Computed values

La₆CO₃N₂ (space group C2/m) by r2SCAN -> spectral reflectance R(λ) at 450 nm 16 %, spectral reflectance R(λ) at 550 nm 12 %, spectral reflectance R(λ) at 633 nm 13 %, spectral reflectance R(λ) at 650 nm 15 %
Zr₂CBi (space group R3m) by r2SCAN -> spectral reflectance R(λ) at 450 nm 45 %, spectral reflectance R(λ) at 550 nm 49 %, spectral reflectance R(λ) at 633 nm 52 %, spectral reflectance R(λ) at 650 nm 51 %